Calculated properties

Task: estimate the r2SCAN result for Li2CaMgAl2N4 in P-1.
Answer: volume 11.2 Å³/atom

Task: estimate the r2SCAN+U result for As2 Cs1 K1 Mn1 O6 in P21.
Answer: volume 19.5 Å³/atom